Task: estimate the PBEsol on HSE06 geometries result for a vanadium-on-silicon substitution in alpha-quartz silica (charge 0, spin 1/2, about C2 symmetry, nucleus: V with 4 O at 1.76 to 1.77 Å, part of the defect and with the most spin) (remark: transition-metal guests' couplings missed their lab check; the orbital term is left out, and may be large).
Answer: axial ⁵¹V hyperfine coupling b (A∥ = a + 2b) -86.0 MHz

Q: What does HSE06 hybrid DFT give for a vanadium-on-zinc substitution in zincite (zinc oxide) (charge +2, spin 1/2, about Cs symmetry, nucleus: V with 4 O at 1.80 to 1.82 Å, part of the defect and with the most spin) (remark: transition-metal guests' couplings missed their lab check; the orbital term is left out, and may be large)?
A: The axial ⁵¹V hyperfine coupling b (A∥ = a + 2b) is -108 MHz.